| compound | space group | system | experiment | theory | remark | result |
|---|---|---|---|---|---|---|
| Sn3CO8 | C2 | - | - | r2SCAN meta-GGA | without LO-TO splitting | maximum zone-center phonon frequency (no LO-TO splitting) 1200 cm⁻¹ |
| CdHgZnTe3 | P3m1 | - | - | DFT (PBE) | - | cell volume per atom 34.2 A^3/atom |
| monoclinic InGa4ScN6 | Cm, #8 | on the lattice of InGa4AlN6 | - | DFT (PBEsol) | - | mean nearest-neighbour (NN) spacing 1.940 Å; average of the 4 shortest interatomic distances from the Sc site 2.038 Å |
| hexagonal Mn3Fe3Cd2 | P-6m2, #187 | - | - | r2SCAN meta-GGA | - | magnetic moment 2.18 μ_B/atom |
| wurtzite-derived zinc silicon nitride | - | -2% uniaxial strain along [010] | - | DFT (PBEsol) | - | hole effective mass (harmonic mean over directions) 1.060 m₀; ΔE vs. the undeformed cell 3.912 meV/atom; tension-positive uniaxial stress -5.999 GPa |
| rhombohedral bismuth telluride | R-3m, #166 | -1.5% biaxial strain in the (0001) plane | unstrained Bi2Te3 (R-3m): smallest direct gap 0.18 eV | DFT (PBEsol) | - | theoretical minimum direct band gap 0.267 eV |
| HfSnSe2Te2 | - | sheet | - | DFT (PBEsol) | - | electronic density of states near the Fermi level (within about 0.2 eV) 0.262 states/eV per atom |
| tetragonal Ba4PbTi5O15 | P4/mmm, #123 | -1.5% uniaxial strain along [110] | - | r2SCAN meta-GGA | - | ΔE vs. the undeformed cell 2.833 meV/atom; tension-positive uniaxial stress -4.567 GPa |
| tetragonal ZrTi3O8 | P-4m2, #115 | -1.5% uniaxial strain along [110] | - | DFT (PBEsol) | - | cell volume per atom 12.0 A^3/atom |
| monoclinic AgGaOSe | Pm, #6 | - | - | DFT (PBEsol) | - | density 6.186 g/cm^3; mean nearest-neighbour (NN) spacing 2.130 Å; a-axis lattice constant 4.375 Å; unit-cell parameter b 3.488 Å; lattice constant c 9.631 Å; lattice angle β of the conventional cell 95.39 ° |
| monoclinic AgAlCl2Br2 | Cm, #8 | - | - | HSE06 hybrid DFT | - | theoretical minimum direct band gap 3.869 eV |
| orthorhombic Al3AsSb2 | Imm2, #44 | - | - | PBE+D3 | - | hole effective mass (harmonic mean over directions) 0.175 m₀ |